First-principles data

Rh4CuCoTi6 (I4/mmm, #139) by BEEF-vdW (remark: doubtful: the cell and its end members may not have kept one structure) -> excess enthalpy over a mechanical mixture of P4/mmm Ti3CoRh2 and P4/mmm Ti3CuRh2 4.595 meV/atom